| formula | symmetry | case | method | HSE06 electron injection barrier from rutile TiO2 at the most stable facet [eV] | HSE06 valence band offset Ev(rutile TiO2) − Ev(material) [eV] | HSE06 minimum band offset relative to rutile TiO2 [eV] |
|---|---|---|---|---|---|---|
| 2H-LiNbS2 | P63/mmc | (0001) surface, against: TiO2 | band alignment (HSE06, as a correction to r²SCAN+rVV10) | 4.07 | -6.21 | -6.21 |